DFT results

* the gas-phase dissociative ionization e⁻ + AlMe2(OSiH3) → AlMe2⁺ + SiH3O + 2 e⁻: ωB97M-V//ωB97X-D3(BJ) (remark: not checked against measurements) thermochemical reaction threshold ΔE(0 K) 11.94 eV
* gas-phase ion-pair formation e⁻ + TeH(OEt) → TeH⁻ + OEt⁺ (rearranged) + e⁻: r²SCAN-D4//ωB97X-D3(BJ) (remark: not checked against measurements) thermochemical reaction threshold ΔE(0 K) 6.27 eV
* gas-phase dissociative electron attachment e⁻ + Sn(iPr)(NMe2) → Sn(NMe2)⁻ + iPr: r²SCAN-D4//ωB97X-D3(BJ) (remark: not checked against measurements) thermochemical reaction threshold ΔE(0 K) 1.05 eV
* gas-phase dissociative electron attachment e⁻ + WCp → W + Cp⁻: ωB97M-V//ωB97X-D3(BJ) (remark: not checked against measurements; a ground state's spin is unsure; a structure keeps a stray imaginary mode) thermochemical reaction threshold ΔE(0 K) 1.60 eV
* gas-phase ion-pair formation e⁻ + Rh(hfac)(C2H4)2 → Rh(hfac)(C2H4)⁻ + C2H4⁺ + e⁻, hfac: hexafluoroacetylacetonato: r²SCAN-D4//ωB97X-D3(BJ) (remark: not checked against measurements) thermochemical reaction threshold ΔE(0 K) 10.14 eV
* gas-phase dissociative ionization e⁻ + Ga(CH2Ph)Cl2 → GaCl2⁺ + CH2Ph + 2 e⁻: r²SCAN-D4//ωB97X-D3(BJ) (remark: not checked against measurements) thermochemical reaction threshold ΔE(0 K) 10.67 eV
* fragmentation of gaseous TaF3(OH) into TaF3 and OH⁻ upon electron capture: r²SCAN-D4//ωB97X-D3(BJ) (remark: not checked against measurements) thermochemical reaction threshold ΔE(0 K) 3.31 eV
* gas-phase DEA reaction Te(CF3)Cl + e⁻ → Te(CF3) + Cl⁻: ωB97M-V//ωB97X-D3(BJ) (remark: not checked against measurements) thermochemical reaction threshold ΔE(0 K) -1.04 eV
* e + TaF2Cl3 → Cl + TaF2Cl2+ + 2e (dissociative ionization, gas phase): ωB97M-V//ωB97X-D3(BJ) (remark: not checked against measurements) thermochemical reaction threshold ΔE(0 K) 11.39 eV
* gas-phase DEA reaction LaFCl2 + e⁻ → LaCl2 + F⁻: CCSD(T)//ωB97X-D3(BJ) (remark: not checked against measurements) thermochemical reaction threshold ΔE(0 K) 3.46 eV
* the gas-phase dissociative electron attachment e⁻ + Nb(OMe)2 → Nb(OMe)⁻ + OCH3: PBE0-D3(BJ)//ωB97X-D3(BJ) (remark: not checked against measurements) thermochemical reaction threshold ΔE(0 K) 4.49 eV
* dissociative electron attachment to gas-phase BCl(PH3) yielding B(PH3)⁻ + Cl: B2GP-PLYP-D3(BJ)//ωB97X-D3(BJ) (remark: not checked against measurements; a ground state's spin is unsure; the neutral has a lower form) thermochemical reaction threshold ΔE(0 K) 4.07 eV